compound & space group & case & theory & remark & result \\
\hline
amorphous multicomponent oxide with In, Ga and Zn cations in a mole ratio of 10:1:1 & - & O atom (bonded to 3 In and 1 Zn; 3.64 Å from the defect) at interstitial H (charge +1; as a hydroxyl; nearest metals In at 2.5 Å, In at 2.7 Å, Zn at 2.7 Å, In at 2.9 Å and In at 3.1 Å) & LAK on r²SCAN geometries & such values missed their lab check; a learned potential made the glass & oxygen-17 quadrupolar coupling C_Q -3.06 MHz \\
amorphous In-Ga oxide (In:Ga = 3:1) & - & In atom (bonded to 6 O; 2.78 Å from the defect) at interstitial H (charge -1; as a hydroxyl; nearest metals In at 2.6 Å, In at 2.7 Å, In at 2.8 Å, In at 2.9 Å and In at 3.1 Å) & r²SCAN & such values missed their lab check, which had only other elements; a learned potential made the glass; it may ionize in a larger cell; metals trap two of the electrons, and in HSE06 such forms are almost never as stable as charge +1; the sign means little, as η is near 1 & quadrupole coupling constant C_Q of ¹¹⁵In 128 MHz; η (EFG) 0.98 \\
bare Mo(110) surface & - & surface Mo atom (bonded to 10 Mo, and to Hf and I of the adsorbate; level with the adsorbate-free surface's top heavy atom; one of 4 alike) beside intact adsorbed HfI4, coverage 0.89 per nm² & r²SCAN+rVV10 & partly dissociated, with a bond stretched by over 18% & shortest Mo–Mo bond length 2.67 angstrom; Mo-Mo bond length (max) 3.20 angstrom; bond length between surface Mo and adsorbate Hf 2.73 angstrom; bond length between surface Mo and adsorbate I 2.88 angstrom \\
zinc-blende SiGe & #216 & interstitial O adjacent to interstitial O (Oᵢ–Oᵢ), an ordered alloy, charge 0 & r²SCAN & such values missed their lab check; one k-point can split like atoms by about 0.3 eV; the frozen core may make Si's shifts 10 to 20% too large & initial-state chemical shift of the silicon 2p binding energy for one atom 1.0 Å from the centre of the defect, referenced to the perfect lattice -0.04 eV; initial-state chemical shift of the silicon 2p binding energy for one atom 3.3 Å from the centre of the defect, referenced to the perfect lattice -0.02 eV; initial-state chemical shift of the silicon 2p binding energy for one atom 3.4 Å from the centre of the defect, referenced to the perfect lattice -0.01 eV; initial-state chemical shift of the silicon 2p binding energy for one atom 3.7 Å from the centre of the defect, referenced to the perfect lattice -0.17 eV; initial-state chemical shift of the silicon 2p binding energy for one atom 4.0 Å from the centre of the defect, referenced to the perfect lattice -0.01 eV; average initial-state Si 2p core-level shift (CLS, binding-energy scale) from pristine bulk for 2 atoms in the shell 4.1 Å from the defect center, lower in value of the shell's 2 environments -0.08 eV \\
bare a-HfO₂ & - & MoOCl4 adsorbed, 1.19 nm² cell & transition-state theory on rev-vdW-DF2//r²SCAN+rVV10 & this method missed its lab check on desorption; one patch of a glass that a learned potential made; the adsorbed molecule has a nearly broken bond & Arrhenius activation energy of molecular desorption at 250 °C 2.28 eV; log10 of the rate coefficient for molecular desorption in s⁻¹ at 150 °C -9.5; log10 of the rate coefficient for molecular desorption in s⁻¹ at 250 °C -4.3; log10 of the rate coefficient for molecular desorption in s⁻¹ at 350 °C -0.8; log10 of the rate coefficient for molecular desorption in s⁻¹ at 450 °C 1.7 \\
H₂SO₄-induced splitting of SiF₃-OSi(OH)₃ (SiO₂ model cluster) at its Si–O bond under aqueous conditions & - & 3 further explicit waters, etchant at 1 mol/L, its parts already together, associative path & LC-ωPBE-D3(BJ)/SMD//B3LYP-D4 & this method missed its lab check; no saddle was found, so a constrained structure stands in for it & Gibbs free energy change at 25 °C from the separated reactants to transition state 1 (Si-O bond-forming step) 41.1 kJ mol⁻¹ \\
gas-phase dissociative electron attachment e⁻ + SH(OEt) → SH⁻ + OEt & - & - & r²SCAN-D4//ωB97X-D3(BJ) & not checked against measurements; a structure keeps a stray imaginary mode & 0 K thermochemical threshold energy 0.09 eV \\
amorphous InGaZnO₄ & - & O atom (bonded to 3 Ga; 2.94 Å from the defect) at an O vacancy (charge +2; the missing O was bonded to 2 Ga and 1 Zn; nearest metals Ga at 2.3 Å, Zn at 2.6 Å, Ga at 3.0 Å, Ga at 3.4 Å and Zn at 3.4 Å) & LAK on r²SCAN geometries & such values missed their lab check; a learned potential made the glass & oxygen-17 quadrupolar coupling C_Q 4.88 MHz \\
amorphous Ga-Zn-O with Ga:Zn = 1:2 & - & O atom (of a hydroxyl; neighbours Ga at 1.92 Å (which has 4 O), Zn at 2.08 Å (4 O), Zn at 2.22 Å (5 O); H at 0.970 Å; 0.97 Å from the defect) at interstitial H (charge +1; as a hydroxyl; nearest metals Ga at 2.4 Å, Zn at 2.5 Å, Zn at 2.6 Å, Ga at 2.8 Å and Zn at 3.1 Å) & r²SCAN & such values missed their lab check; a learned potential made the glass & oxygen-17 quadrupolar coupling C_Q -6.08 MHz; η (EFG) 0.43 \\
CH3 adsorbed on Ni-terminated δ-Ni2Si(100) (axes b < a < c) & - & - & rev-vdW-DF2 & this method missed its lab check & binding energy to the surface (negative if bound) -2.18 eV; formation energy w.r.t. CH₄(g) + H₂(g) 0.28 eV \\
amorphous In-Ga oxide (In:Ga = 1:2) & - & O atom (bonded to 1 In and 2 Ga; 3.29 Å from the defect) at interstitial H (charge -1; as H on metal; nearest metals Ga at 1.5 Å, In at 3.0 Å, In at 3.0 Å, Ga at 3.1 Å and Ga at 3.2 Å) & LAK on r²SCAN geometries & such values missed their lab check; a learned potential made the glass; usually not the lowest form at this charge & oxygen-17 quadrupolar coupling C_Q 5.60 MHz \\
amorphous SiO_x network with stoichiometry x = 1.5 (represented by Si₄₄O₆₆) & - & one H2O molecule, at one cell's lowest site, centred 2.78 Å from the nearest atom of the undisturbed glass, closest contact H to O 2.02 Å & PBE0-D3(BJ) on r²SCAN+rVV10 geometries & not checked against measurements; the glass is a bond-switching model & gas insertion energy E_ins (w.r.t. the free gas, negative for binding) -0.54 eV \\
Ni_5 cluster on bare TaN(100) with a distorted cubic structure of the substrate & - & lowest form found, unreacted with the surface & PBEsol & the same calculation in r2SCAN+rVV10 missed its lab check; a soft, vacancy-free slab, unlike the real crystal & energy gain per atom on clustering of isolated adatoms (positive if clustering is favorable) 0.62 eV; E_detach (one atom to an isolated adatom) 0.90 eV; energy per metal atom referenced to the bulk phase of the metal 0.87 eV; binding energy per atom relative to free atoms (positive = bound) 4.59 eV; splitting energy into 3-atom + 2-atom adsorbed clusters 0.79 eV \\
c-Si & - & substitutional Sb impurity adjacent to a substitutional Zn impurity (SbSi–ZnSi), charge 0, spin 1/2, about Cs symmetry, nucleus: Si with 4 Si at 2.35 to 2.36 Å, 3.79 Å from the atom with the most spin, mean of 2 alike, the lower in isotropic coupling's size of 2 such & PBEsol on HSE06 geometries & probably depends on the cell's size & N↑ − N↓ in the atom's Voronoi cell 0.013 electrons \\
[Pd(NH₂OH)(H₂O)₃]2+ in water & - & square planar, singlet, ligand bound by 1 amine N, protonated at O on N; ligand, in any protonation state: hydroxylamine & ωB97M-V/SMD//B3LYP-D4 with no outer waters & - & Pd partial atomic charge (IAO) 1.01 e; IAO charge on the NH₂OH ligand 0.40 e; IAO charge per coordinated H2O (avg.) 0.20 e; most positive IAO partial charge among the hydrogen atoms 0.455 e \\
gaseous In(OiPr) & - & name: isopropoxoindium & ωB97X-D3(BJ) & - & net Hirshfeld charge on the In atom 0.35 e; q_Hirshfeld(OiPr) -0.36 e \\
neutral Ni atom interacting with a neutral Pt atom in vacuum & - & lowest electronic state found, classical scattering by the repulsive part of the potential, Pt striking Ni at rest, by laboratory energy & scalar-relativistic r²SCAN & not checked against measurements & nuclear stopping cross section at 432 eV 653 eV Å²; nuclear stopping cross section at 1297 eV 1280 eV Å²; nuclear stopping cross section at 4324 eV 2470 eV Å²; nuclear stopping cross section at 12971 eV 4190 eV Å² \\
La in place of Hf at the 180° domain wall on (100) in polar orthorhombic (Pca21) HfO2 & - & with the tetragonal pattern kept and the polar layers in register, charge -1, defect at (0.5, 0, 0.5) of the non-polar parent's cell, one defect per 51 Å² of wall & r²SCAN on r²SCAN+rVV10 geometries & not checked against measurements; the fixed cell favours places midway through a step; uncorrected for its images' field, which can attract the wall & defect–domain-wall binding energy (positive = attractive) 0.089 eV \\
gas-phase dissociation P(NMe2)2⁻ → P(NMe2)⁻ + NMe2 & - & - & ωB97M-V//ωB97X-D3(BJ) & not checked against measurements & ΔE_diss(0 K) 2.75 eV \\
amorphous Si3N4 with 4.3 NH2 and 4.3 NH per nm² & - & reaction [C6H4N3]* + Ru(tmm)(CO)3 → [C6H4N3]Ru(tmm)(CO)2* + CO (Ru(tmm)(CO)3 = tricarbonyl(trimethylenemethane)ruthenium) at a full inhibitor layer of benzotriazole (bound by benzotriazole + NH2* → C6H4N3* + NH3; 3.4 per nm²), less one molecule per cell,, 1.16 nm² cell & HSE06-D3(BJ)//r²SCAN+rVV10 & not checked against measurements; its edge-sharing tetrahedra may be unusually reactive; one patch of a glass that a learned potential made; the slab has a lower form & reaction energy before product desorption, relative to the separated reactants 0.61 eV; reaction energy between isolated reactants and isolated products 0.62 eV \\
HF-induced splitting of Ga(OH)₂(H₂O)-SbH₂ (GaSb model cluster) at its Ga–Sb bond under aqueous conditions & - & 3 further explicit waters, etchant at 1 mol/L, a path on which the metal first binds the new group & LC-ωPBE-D3(BJ)/SMD//B3LYP-D4 & this method missed its lab check; includes the metal's uptake of water; the metal may hold too few waters & ΔGRC relative to isolated reactants (T = 25 °C) -3.9 kJ mol⁻¹; Gibbs energy of the first transition state relative to the separated reactants (Ga-F forms, Ga-O breaks and 3 H transfers, 25 °C) 28.0 kJ/mol; relative Gibbs energy of intermediate 1 (bond intact, new group other than H2O on the metal center, 25 °C, separated reactants = 0) -29.2 kJ mol⁻¹; Gibbs energy at 25 °C of the second transition state, where the gallium–antimony bond breaks, referenced to infinitely separated reactants 80.6 kJ mol⁻¹; Gibbs energy of the second intermediate relative to the separated reactants (with the bond broken and a new group other than water on the metal, 25 °C) 73.4 kJ/mol; ΔG(TS3, H transfer) vs. separated reactants at 25 °C 77.6 kJ mol⁻¹ \\
orthorhombic Hf0.5Zr0.5O2(100) on amorphous Al2O3 & - & model's 5 O atoms bonded to two Al, one Hf and one Zr in the amorphous Al2O3 in a stack & PBEsol on HSE06 geometries & atoms' shifts narrowly missed their lab check; one small model of the interface; the alloy is an ordered stand-in; includes this model's interface dipole & mean initial-state O 1s binding-energy shift (relative to the mean line inside the orthorhombic Hf0.5Zr0.5O2) -0.12 eV; lowest initial-state O 1s binding-energy shift (relative to the mean line inside the orthorhombic Hf0.5Zr0.5O2) -0.33 eV; highest initial-state O 1s binding-energy shift (relative to the mean line inside the orthorhombic Hf0.5Zr0.5O2) 0.38 eV \\
4H-SiC & - & B atom occupying a Si lattice site adjacent to a P atom occupying a Si lattice site (BSi–PSi), in its lowest form at each charge & HSE06 & not checked against measurements & ΔE^f (q = 0, hydrostatic, ΔV/V0 = -1.5%) -202 meV; ΔE^f (q = 0, hydrostatic, ΔV/V0 = +1.5%) 194 meV; formation energy at -2% (001) biaxial strain relative to the unstrained crystal, q = 0 -516 meV; formation energy at +2% (001) biaxial strain relative to the unstrained crystal, q = 0 455 meV; strain-induced shift in formation energy for the lowest-energy defect orientation, uniaxial stress along [100], -1% strain, q = 0 -99 meV; strain-induced shift in formation energy for the lowest-energy defect orientation, uniaxial stress along [100], +1% strain, q = 0 92 meV \\
reaction NiCp(NO)(g) + 4 Al(CH3)3(g) → NiAl3(s) + AlCp(g) + HCN(g) + CO(g) + 5/2 H2(g) + 10 CH3(g) & - & - & r²SCAN+rVV10//rev-vdW-DF2 & this method missed its lab check, putting depositions too far uphill & electronic contribution to the reaction energy 17.12 eV; ΔG_rxn (200 °C, each gas at 1 bar) 9.36 eV; ΔG_rxn (300 °C, each gas at 1 bar) 8.03 eV; ΔG_rxn (400 °C, each gas at 1 bar) 6.70 eV \\